Simulation summary

Compound & Case & Theory & Remark & Activation energy from the adsorbed reactant [eV] \\
\hline
reaction Al(hfac)(CH3)2* → Al(CH3)2* + hfac* on Ru(0001) & hfac: hexafluoroacetylacetonate & RPBE//rev-vdW-DF2 & only an estimate, as no saddle converged; further bonds break past the saddle; the reactant is unbound in this method, so this means little & 0.85 \\